First-principles data

Compound & Space group & Case & Theory & Remark & Result \\
\hline
Sn$_2$SiGeO$_8$ & Immm & - & PBEsol & - & energy of formation -1.74 eV per atom \\
RhCo & - & thin film exposing the (001) face, thickness ≈ 8 Å, indexed as {10-11} in the underlying hexagonal cell, Ni substituted for the outermost Co & r²SCAN & - & density of states within about 0.2 eV of the Fermi level 1.099 states/eV per atom; spin polarisation near the Fermi level -46.04 %; largest spin moment on one atom 2.175 μB \\
Li$_4$NF & I4$_1$/a & $\mathrm{C_{N}}$, substituted fraction x = 1/8 & PBE0@PBE & doubtful & calculated widest gap near the Fermi level 2.073 eV \\
PdNiGe$_2$ & Pmn2$_1$ & - & optB86b-vdW & doubtful: it includes the strain energy of another functional's geometry & energy of formation -0.35 eV per atom \\
In2SeS & P-3m1 & - & HSE06 & - & calculated band gap 1.35 eV \\
CaSn$_3$SeS$_3$ & P4/mmm & - & MACE-MPA-0+D3(BJ) (machine-learned potential) & - & volume 24.6 Å³ per atom \\
MgHg$_3$ZnTe$_5$ & Imm2 & (100)-oriented surface, 4.5 Å thick & r²SCAN & doubtful: it includes the strain energy of another functional's geometry & surface energy 0.18 J/m² \\
theta-TaN & P-6m2 & (11-20) surface, 5.9 Å film & PET-MAD-S 1.6 (machine-learned potential) & - & surface energy 3.29 J/m² \\